ZnSbAs (P41212, #92) (temperature: 600, bands: hse06, carriers: electrons, doping: 19) was studied in r²SCAN's bands fitted to HSE06's (with spin-orbit coupling), where its E_g of the adopted band structure in HSE06 with spin-orbit interaction equals 1.35 eV. As measured, CsDySiS4 (orthorhombic) has a density of 4.012 g/cm³ (X-ray density). CsDySiS4 (P212121, #19) was studied in r²SCAN+rVV10, where its crystal density equals 4.08 g cm⁻³ and its energy relative to the most stable decomposition products equals -45 meV per atom. The (20-21) surface of ZnInON (P3m1) was studied in r2SCAN meta-GGA, where its E_surf equals 1.42 J/m^2. Ag2CuPSe4 (Pmn21, #31) was studied in r2SCAN meta-GGA, where its average volume per atom equals 22.9 Å3/atom. Within r2SCAN meta-GGA, Cu4MgNb2Te8 (C2, #5) is found to have an E_f of -0.41 eV/atom. Within rev-vdW-DF2, LiPd2 (R-3m, #166) is found to have a net magnetization of 0.00 μB/atom. Within perturbation theory (r²SCAN), HgZn2S3 (Fdd2, #43) is found to have an ion-clamped dielectric constant passed to AMSET of 6.4. The (11-20) surface of Ga6ON5 (P3m1, #156) was studied in r2SCAN meta-GGA, where its E_surf equals 1.78 J/m^2. Within r2SCAN meta-GGA, HfTa2Nb5 (P4/mmm, #123) is found to have a compression modulus of 168 GPa. Within r2SCAN meta-GGA, W2Si3O12 (P213, #198) is found to have an E_f of -2.62 eV/atom. CoNi3Si8 (C2/m, #12) (spin-orbit: if heavy) was studied in r2SCAN meta-GGA, where its line resistivity at 8 nm linewidth and 300 K (square cross-section, r2SCAN with any spin-orbit coupling correction) equals 33.5 micro-ohm cm. The (100) surface of SnGeSi2 (Pna21, #33) was studied in r2SCAN meta-GGA, where its E_surf equals 1.00 J/m^2. Within r2SCAN meta-GGA, CaSi7As2 (Amm2, #38) is found to have a net magnetization of 0.00 μB/atom. ZnPt3O7 (R-3, #148) was studied in r2SCAN meta-GGA, where its net magnetization equals 0.00 μB/atom. Pt3Sn2Bi (Cmcm, #63) was studied in r2SCAN meta-GGA, where its shear modulus of elasticity equals 41 GPa and its Young's modulus equals 111 GPa. RbBa3O2 (Cmcm, #63) was studied in r2SCAN meta-GGA, where its E_f equals -1.81 eV/atom.